First-principles data

bcc Fe (Im-3m), uniaxial strain ∥ [001]: -2.4% / CHGNet 0.3.0 (machine-learned potential) / strain-induced change in total energy 0.152 meV/atom / uniaxial stress σ (positive in tension) -0.348 GPa
titanium niobium vanadium nitride TiNbV2N4 (P3m1), biaxial ε∥ = -1.5%, (0001) plane / PET-OMat-S (machine-learned potential) / strain-induced change in total energy 8.492 meV/atom / mean in-plane stress (negative in compression) -8.417 GPa
cadmium iodide CdI2, isolated sheet, strained +1.6% along both in-plane axes / GGA-PBEsol / strain-induced change in total energy 2.791 meV/atom / mean in-plane stress (σxx + σyy)/2 (negative in compression) 0.542 N/m
magnesium manganese oxide Mg4MnO5 (I4/mmm), biaxial ε∥ = +2%, (001) plane / MACE-MPA-0 (machine-learned potential) / strain-induced change in total energy 5.870 meV/atom / mean in-plane stress (negative in compression) 4.463 GPa
rutile SnO2 (P42/mnm), biaxial ε∥ = +1.2%, (110) plane / SevenNet-l3i5 (machine-learned potential) / strain-induced change in total energy 4.941 meV/atom / mean in-plane stress (negative in compression) 5.101 GPa
wurtzite AlAs, shear strain of +3% between the [0001] and [11-20] directions / LDA / strain-induced change in total energy 2.013 meV/atom / stress in shear 0.954 GPa
GeSb2Se4, sheet, -2% uniaxial strain in its plane, at right angles to a shortest lattice vector / LDA / strain-induced change in total energy 2.431 meV/atom / 2D uniaxial stress σ (positive in tension) -2.072 N/m
gallium aluminum arsenide GaAl6As7 (R3m), shear strain of +1.12% between the [0001] and [1-100] directions / PET-MAD-S 1.6 (machine-learned potential) / strain-induced change in total energy 0.300 meV/atom / stress in shear 0.384 GPa
copper indium tungsten oxide CuInW2O8 (P2), +2% uniaxial deformation along [001], cell otherwise fixed / PET-OMAD-S+D3(BJ) (machine-learned potential) / strain-induced change in total energy 3.737 meV/atom / uniaxial stress σ (positive in tension) 5.140 GPa
paraelectric LiNbO3 (R-3c), -3% biaxial strain in the (0001) plane / LDA / strain-induced change in total energy 19.63 meV/atom / mean in-plane stress (negative in compression) -10.24 GPa
HfZrSSe3 (P3m1), biaxial ε∥ = +1.5%, (0001) plane / PBE+D3(BJ) / strain-induced change in total energy 4.504 meV/atom / mean in-plane stress (negative in compression) 2.036 GPa
Hf2Ti3N5 (Immm), +1.5% biaxial strain in the (010) plane / PET-OMAD-S (machine-learned potential) / strain-induced change in total energy 8.432 meV/atom / mean in-plane stress (negative in compression) 8.427 GPa
2H-SnS2 (P-3m1), biaxial ε∥ = +3%, (0001) plane / PBE+D3(BJ) / strain-induced change in total energy 17.11 meV/atom / mean in-plane stress (negative in compression) 3.895 GPa
lead zirconium tin oxide Pb2ZrSnO6 (P4mm), biaxial ε∥ = +0.5%, (110) plane / PET-MAD-S 1.6 (machine-learned potential) / strain-induced change in total energy 0.585 meV/atom / mean in-plane stress (negative in compression) 1.303 GPa
barium manganese cadmium oxide Ba2MnCdO4 (P4/mmm), +2.4% biaxial strain parallel to (001), zero out-of-plane strain / GGA-PBEsol (remark: doubtful) / strain-induced change in total energy 11.66 meV/atom
titanium cobalt nickel silicide TiCoNiSi6 (P3m1), uniaxial strain ∥ [1-100]: -2% / SevenNet-0 (machine-learned potential) / strain-induced change in total energy 1.547 meV/atom / uniaxial stress σ (positive in tension) -1.727 GPa
chromium iron bromide CrFeBr6, isolated sheet, strained -0.8% along both in-plane axes / PET-OMat-S (machine-learned potential) (remark: not the ground state) / strain-induced change in total energy 0.705 meV/atom / mean in-plane stress (σxx + σyy)/2 (negative in compression) -0.345 N/m
manganese platinum oxide MnPt3O8 (C2/m), biaxial ε∥ = +0.75%, (001) plane / MACE-MPA-0 (machine-learned potential) / strain-induced change in total energy 0.728 meV/atom / mean in-plane stress (negative in compression) 1.355 GPa
In2PAs (F-43m), -2.4% biaxial strain in the (001) plane / GFN1-xTB (tight binding) / strain-induced change in total energy 6.032 meV/atom / mean in-plane stress (negative in compression) -1.509 GPa
Ge2SeTe (Cm), -1% biaxial strain in the (010) plane / SevenNet-l3i5 (machine-learned potential) / strain-induced change in total energy 0.998 meV/atom / mean in-plane stress (negative in compression) -0.622 GPa
B2AsSb (P-4m2), +2% biaxial strain parallel to (001), zero out-of-plane strain / GGA-PBE / strain-induced change in total energy 9.819 meV/atom / mean in-plane stress (negative in compression) 4.976 GPa
W2CuAl5 intermetallic (P4/mmm), biaxial ε∥ = -1.6%, (110) plane / GGA-PBE (remark: doubtful: the result may have an error that comes from the set-up or the analysis) / strain-induced change in total energy 10.23 meV/atom
barium zirconium titanium oxide Ba2ZrTiO6 (P4/mmm), biaxial ε∥ = -1%, (110) plane / PET-MAD-S 1.6 (machine-learned potential) / strain-induced change in total energy 3.040 meV/atom / mean in-plane stress (negative in compression) -3.609 GPa
Si6Ge3CSn2 (P1), biaxial ε∥ = +3%, (010) plane / GGA-PBEsol / strain-induced change in total energy 18.13 meV/atom / mean in-plane stress (negative in compression) 4.494 GPa